Within r2SCAN+rVV10, amorphous Al31Ti30Hf28Sr11 oxide (remark: a learned potential made the glass) is found to have a mass density of 5.538 g/cm3, a Young's modulus of 124.584 GPa, an average cation coordination number of 5.721, a mean bond length ⟨d⟩ of 2.060 angstrom and a formation energy per atom of -3.415 eV/atom.